Calculated properties

Crystal, Symmetry, Functional, Result
Na3Ce2NpN6, "C2/m, No. 12", HSE06, calculated band gap 2.4 eV
SrRhIr2Ga4, "R-3m, No. 166", r2SCAN, plasma frequency 3.56 eV; rms Fermi velocity 4.36 ×10⁵ m/s; resistivity times mean free path 20.5 ×10⁻¹⁶ Ω m²; lowest plasma frequency 1.91 eV; highest plasma frequency 4.15 eV; resistivity times mean free path along best axis 16.4 ×10⁻¹⁶ Ω m²
NbNi4Al5, "P4/mmm, No. 123", r2SCAN, resistivity times mean free path along worst axis 19.9 ×10⁻¹⁶ Ω m²
La5ZnSi3, "P-62m, No. 189", r2SCAN, mean Bader charge (La) 1.20 e; mean Bader charge (Zn) -0.60 e; mean Bader charge (Si) -1.80 e
PtAg6Au8, "R-3, No. 148", r2SCAN, field gradient Vzz (Ag) -4.59 ×10²¹ V/m²; field gradient's asymmetry (Ag) 0.45
Ag2Al2Te3S, C2, r²SCAN+rVV10, bulk over shear modulus 3.02; longitudinal sound speed 3.81 km/s; transverse sound speed 1.82 km/s; mean sound speed 2.05 km/s; Debye temperature 202 K; minimum lattice thermal conductivity 0.45 W/(m K)
BaMnUO6, "P312, No. 149", r²SCAN+U, mean Bader basin volume (Ba) 26.1 Å³; mean Bader basin volume (Mn) 6.8 Å³; mean Bader basin volume (U) 14.7 Å³; mean Bader basin volume (O) 15.7 Å³
Cs2(H3PO4)(SeO4), P21/c, r2SCAN, electron mass (along b) 0.62 m_e; electron mass (at 8° from c) 0.69 m_e; electron mass (at 8° from the normal to the bc plane) 0.86 m_e